DFT results

beta-N4Si3, C replacing Si adjacent to P replacing Si by hybrid DFT (HSE06) => net spin moment (charge +1) 0 μB, net spin moment (charge 0) 1 μB, net spin moment (charge -1) 0 μB, net spin moment (charge -3) 0 μB
AlCdSbTe [R3m, #160], N replacing Te, Δμ at the growth limit of lowest defect ΔHf by r²SCAN+rVV10 with HSE06 band edges => formation energy with Fermi level at valence band top (charge 0) 3.99 eV, formation energy with Fermi level at valence band top (charge -1) 4.04 eV
(110) CoMn2Sn3 surface [Cmmm, #65], terminated by half a layer of MnSn over Sn by DFT (r2SCAN) => tensile surface stress averaged over directions 1.5 N/m
ZnBe2S3 [Fdd2], interstitial S by r²SCAN with HSE06 band edges => unpaired electrons (charge +2) 0.00, unpaired electrons (charge +1) 1, unpaired electrons (charge 0) 0.00, unpaired electrons (charge -2) 0.00
A15 Mo3Pt [Pm-3n], (110) surface, ending in half a plane of Mo over Mo and Pt by DFT (r2SCAN) => tensile surface stress averaged over directions 0.3 N/m
O6ScY3 [R-3, #148], F replacing O, 18f site at (0.03, 0.21, 0.4) by r²SCAN with HSE06 band edges => transition level above valence band (+1/0) 5.15 eV, transition level below conduction band (+1/0) 1.07 eV
(001) AuO3Se surface [P-1, #2], terminated by half a layer of Au over O by r²SCAN+rVV10 => tensile surface stress averaged over directions 0.6 N/m
garnet Al5O12Y3, Cu diffusing interstitially, q=+2, unpaired electrons: 1 by hybrid DFT (HSE06) => migration barrier (along [1 -1 -1]) 0.56 eV
(110) CaO6Sn2Sr surface [Pmn2_1, #31], terminated by Sr (out of SrO) over O, O (out of SrO) and O by DFT (r2SCAN) => filled surface states above valence top 0.63 eV, empty surface states below conduction bottom 0.14 eV, tensile surface stress averaged over directions 0.7 N/m
(110) HfO4V surface [C2/m, #12], terminated by O over O and V by r²SCAN+U => filled surface states above valence top 0.24 eV, tensile surface stress averaged over directions 2.1 N/m
HfO2 [Pca21], F on O's site next to Zr on Hf's site by DFT (r2SCAN) (remark: some electrons of F_O–Zr_Hf(-3) may be the host's own) => transition level above valence band (0/-3) 4.55 eV
(001) FePS surface [P2_1/c, #14], terminated by P over S by DFT (r2SCAN) => outer atoms move out from slab middle (P) -0.32 Å
BaTeS3 [Pnma], (011) surface, ending in S over Ba, from the bulk band edges by r²SCAN+rVV10 => ionization energy 4.97 eV
V3CP [Cmcm], dilute Sb solute by DFT (r2SCAN) (remark: it replaces P) => heat of solution at saturation 1.32 eV, change of volume 11.4 Å³ per solute atom
(001) BaF4MoO surface [Pbcm, #57], terminated by O over F, from the bulk band edges by hybrid DFT (HSE06) => ionization energy 6.13 eV
Co2Fe0.5Ti0.5Ga [Fm-3m, #225], configurationally random alloy by DFT (r2SCAN) => formation energy -0.36 eV per atom
alpha-MoSi2, dilute solid solution of lanthanum by DFT (r2SCAN) (remark: it replaces Si; with a chemical potential of -0.55 eV for the replaced atom) => heat of solution from its element 4.35 eV
LaSi2P6 [Cmc21], P vacancy, site 4a at 0 0.08 0.72 by r²SCAN with HSE06 band edges => unpaired electrons (charge +1) 0.00, unpaired electrons (charge -1) 0.00, unpaired electrons (charge -2) 1, unpaired electrons (charge -3) 0.00
(20-1) Cr3S4-type FeS4Ti2 surface [C2/m, #12], terminated by S over Ti by DFT (r2SCAN) => tensile surface stress averaged over directions 0.8 N/m
BiI3 [P-31m, #162], La replacing Bi, assuming phase equilibrium with the bulk decomposition products by r²SCAN+rVV10 with HSE06 band edges (remark: further charges may be stable) => formation energy with Fermi level at valence band top (charge 0) 0.32 eV, formation energy with Fermi level at valence band top (charge -1) 3.14 eV, formation energy with Fermi level at valence band top (charge -2) 5.87 eV
corundum Al2O3, Ge diffusing interstitially, q=+4 by DFT (r2SCAN) (remark: this method missed its lab check) => migration barrier (in all three dimensions) 3.48 eV
Mg3O6Te [R3, #146], Te on the Mg site, position 3a, x/a = 0, y/b = 0, z/c = 0.21 by r²SCAN with HSE06 band edges (remark: further charges may be stable) => transition level above valence band (+2/0) 3.79 eV, transition level below conduction band (+2/0) 1.25 eV
(110) AlNaTe2 surface [I4/mcm, #140], terminated by half a layer of Na over Te, from the bulk band edges by r²SCAN+rVV10 => ionization energy 4.09 eV
Ag2BInS4 [I-4, #82], Mg replacing In by r²SCAN with HSE06 band edges => transition level above valence band (0/-1) 0.11 eV, transition level below conduction band (0/-1) 2.04 eV